First-principles data

r2SCAN predicts that V3ScO9 (C2/c) has an electron mass (along b) of 1.6 m_e, an electron mass (at 2° from c) of 1.7 m_e and an electron mass (at 2° from the normal to the bc plane) of 3.7 m_e.

r2SCAN+rVV10 gives stibioclaudetite (SbAsO3) (P21/c) an electron mass (at 9° from the normal to the ab plane) of 0.86 m_e, an electron mass (along b) of 0.89 m_e and an electron mass (at 9° from a) of 1.6 m_e.

r2SCAN+rVV10 predicts that SnCdAg2Se2S2 (Fmm2) has an electron mass (along a) of 0.083 m_e, an electron mass (along b) of 0.090 m_e and an electron mass (along c) of 0.12 m_e.

r2SCAN+rVV10 predicts that K5OIBr2 (Immm) has an electron mass (along a) of 0.37 m_e, an electron mass (along b) of 0.41 m_e and an electron mass (along c) of 0.42 m_e.